Simulation summary

crystal & system & theory & remark & result \\
\hline
otherwise H-covered Si(111) & band of the symmetric Si-H stretch of SiH2 bonded to two Si (one mode per cell) at the reacting site after the step Si2H6(g) → Si2H5* + H* (at two neighbouring top atoms (bare Si and bare Si)), 1.2 nm² cell & r2SCAN+rVV10 & the product may have lower forms & average length of the bonds undergoing the stretching vibration 1.491 Å; bond-projected interatomic force constant in Cartesian coordinates 16.1 eV/Å² \\
hydroxylated α-cristobalite SiO$_2$(101) (single silanols, 4.9 OH/nm²) & band of the B-O stretch of O bonded to B and Hf (mixed with the B-O stretch of OH bonded to B and Hf; B-O stretch of O bonded to B and Si; one mode per cell) at the reacting site after the step B-O-H* + HfCl4 → B-O-HfCl3* + HCl (earlier: BCl3 binds at O-H and loses Cl as HCl, then H2O replaces the grafted group's Cl with OH, releasing HCl (twice)), 1.6 nm² per periodic cell & r2SCAN+rVV10 & the product may have lower forms & average length of the bonds undergoing the stretching vibration 1.344 Å; bond-projected interatomic force constant in Cartesian coordinates 31.7 eV/Å²; relative weight of the specified vibration in the band 46 % \\
β-Si3N4(0001) with 6.0 NH2 and 6.0 NH per nm² & band of the antisymmetric N-H stretch of NH2 bonded to Mo (mixed with the antisymmetric N-H stretch of weakly hydrogen-bonded NH2 bonded to Si; one mode per cell) at the reacting site after the step N-MoF5* + NH3 → N-MoF4(NH2)* + HF (earlier: MoF6 binds at N-H and loses F as HF; one surface proton had also moved), 1.5 nm² cell & rev-vdW-DF2 & the product may have lower forms & average length of the bonds undergoing the stretching vibration 1.021 Å \\
amorphous InGaZnO$_4$ with a surface OH density of 6.9 nm⁻² & band of the Ga-O stretch of O bonded to Ga and Si (mixed with the symmetric Si-O stretch of O bonded to Ga and Si; the lower in wavenumber of 2 such; one mode per cell) at the reacting site after the step O-H* + O-SiMe2(NMe2)* → (O)2SiMe2* + HNMe2 (earlier: SiMe2(NMe2)2 binds at O-H and loses NMe2 as HNMe2), 1.2 nm² per periodic cell & r2SCAN+rVV10 & one small patch, and a learned potential made the glass; the product may have lower forms & average length of the bonds undergoing the stretching vibration 1.808 Å; bond-projected interatomic force constant in Cartesian coordinates 16.4 eV/Å²; relative weight of the specified vibration in the band 60 % \\
hydroxylated α-Al$_2$O$_3$(0001) with a bridging OH density of 15.3 nm⁻² & band of the Al-O stretch of OH bonded to two Al (5 modes per cell) at the reacting site before the step O-H* + O-HfCl3* → (O)2HfCl2* + HCl (earlier: HfCl4 binds at O-H and loses Cl as HCl), 1.4 nm² per periodic cell & DFT (PBEsol) & - & average length of the bonds undergoing the stretching vibration 1.813 Å \\
(2×2)-O/Ru(0001), 0.25 ML in hcp hollow sites & band of the symmetric Ti-N stretch of N bonded to two C and Ti (one mode per cell) at the reacting site after the step Ti(NMe2)4 → Ti(NMe2)3* + NMe2*, 1.0 nm² per periodic cell & r2SCAN+rVV10 & the product may have lower forms & average length of the bonds undergoing the stretching vibration 1.930 Å; bond-projected interatomic force constant in Cartesian coordinates 13.8 eV/Å²; relative weight of the specified vibration in the band 34 % \\
bare rhodium (111) substrate & band of the C-H stretch of CH bonded to two C and Rh (the higher in wavenumber of 2 such; 4 modes per cell) at the reacting site after the step RuCp2 → Ru(C5H5)* + C5H5*, 1.0 nm² per periodic cell & r2SCAN+rVV10 & the product may have lower forms & average length of the bonds undergoing the stretching vibration 1.085 Å; bond-projected interatomic force constant in Cartesian coordinates 32.5 eV/Å² \\
Ge(100)-(2×1) surface made up of H–Ge–Ge–OH dimers with all OH groups on one side of the row & band of the Ge-O stretch of OH bonded to Ge (3 modes per cell) at the reacting site before the step O-H* + MoO2Cl2 → O-MoO2Cl* + HCl, 1.3 nm² per periodic cell & DFT (PBEsol) & - & average length of the bonds undergoing the stretching vibration 1.822 Å \\